Calculated properties

With DFT-PBEsol, we obtain for PbCo2F6 in P-31m a calculated band gap of 0.3 eV.
With MS-B86bl, we obtain for K2SrPbI6 in Fm-3m (at the lattice parameters of K2CaPbI6) a mean electron effective mass of 0.35 m_e.
With DFT-r2SCAN, we obtain for Ru8Sn in I4/mmm a density of states within about 0.2 eV of the Fermi level of 0.801 states/eV per atom.
Calculations on Pd5AuBi4 in Immm (+0.75% shear strain between [010] and [001]) with PET-OMAD-S (machine-learned potential) yield an energy relative to the unstrained cell of 0.040 meV/atom and a shear stress of 0.090 GPa.
With TASK, we obtain for Pb2ZrTiN4 in P4mm (at the lattice parameters of Ba2ZrTiN4) a calculated band gap of 1.2 eV.
Calculations on BiAlO3 in R3m with DFT (LDA) yield a calculated smallest direct gap of 3.019 eV.
With DFT-r2SCAN, we obtain for PdFe5B2 in Immm a formation energy of 0.0 eV/atom.
With MS0, we obtain for Ga3AlN2As2 in Pm (under biaxial strain of -2% in the (001) plane) a density of states within about 0.2 eV of the Fermi level of 0.033 states/eV per atom.